crystal, space group, theory, result
CdK6P2Te, R-3m, DFT (r2SCAN), formation enthalpy -0.70 eV per atom
Mg5VO6, R-3m, DFT (r2SCAN), modulus of elasticity in shear 119 GPa; Young's modulus of elasticity 289 GPa
Cu2OF2, Fddd, r²SCAN+U+rVV10, bulk modulus B 45 GPa
SnC, R-3m, r²SCAN+rVV10, theoretical density 6.66 g cm⁻³; cohesive energy of the solid 4.81 eV per atom; electronic DOS g(EF) 0.058 per eV per atom
WMnZn2S6, P3, r²SCAN+rVV10, theoretical density 4.72 g cm⁻³; ΔE vs. competing phases 104 meV per atom; cohesive energy of the solid 4.17 eV per atom; electronic DOS g(EF) 0.05 per eV per atom
Zr4HfC4, P4_1, DFT (r2SCAN), theoretical density 7.55 g cm⁻³; ΔE vs. competing phases -1 meV per atom; cohesive energy of the solid 7.59 eV per atom; electronic DOS g(EF) 0.23 per eV per atom
W2Nb2Cr5O18, P-42_1m, r²SCAN+U, maximum spin polarization of the current over all directions 0.00 %; largest altermagnetic band splitting 0.00 eV; average altermagnetic (AM) splitting of opposite-spin bands 0.000 eV; energy of the lowest non-altermagnetic order relative to the lowest altermagnetic order -1.6 meV per magnetic atom
InCuBa2S4, P2_1/m, DFT (r2SCAN), average volume per atom 26.2 Å³/atom